DFT results

HSE06 on r2SCAN+rVV10 geometries predicts that a free-standing (100) film of 6 cation layers cut from monoclinic (P21/c) HfO2 (with 1 × (3 O replaced by 2 N) on each face per 27 Å² cell) (remark: this method missed its lab check; the k-mesh can miss a band edge) has an ionisation energy (from the bulk band edge, face with the higher vacuum level) of 6.69 eV and an ionisation energy (from the bulk band edge, face with the lower vacuum level) of 6.57 eV.
one-shot HSE06 on r2SCAN+rVV10 orbitals and geometries predicts that a T-phase (P42/nmc) Hf<sub>0.5</sub>Zr<sub>0.5</sub>O<sub>2</sub> (101) film with 3 layers of metal ions and vacuum on both sides (indices based on a 3.6 × 3.6 × 5.2 Å unit cell, layered Hf/Zr ordering, 4 adsorbed H<sub>2</sub>O per face, 45 Å² surface cell) (remark: not checked against measurements; it may have no barrier to the lower form; sensitive to the arrangement of H; only metastable; the k-mesh can miss a band edge) has an ionisation energy (face with the higher vacuum level) of 6.64 eV, an ionisation energy (face with the lower vacuum level) of 6.62 eV, an electron affinity (face with the higher vacuum level) of 1.01 eV, an electron affinity (face with the lower vacuum level) of 0.98 eV and a computed band gap (counting any surface states) of 5.64 eV.
one-shot HSE06 on r2SCAN+rVV10 orbitals and geometries predicts that a free-standing ZrO<sub>2</sub> slab (parent phase: polar orthorhombic Pca21, orientation: (010), cation layers: 8) (polar axis along c, in-plane lattice parameters relaxed, areas refer to the as-cut cell, clean surfaces) (remark: this method missed its lab check; the k-mesh can miss a band edge) has an ionisation energy (from the bulk band edge, mean of both faces) of 8.42 eV.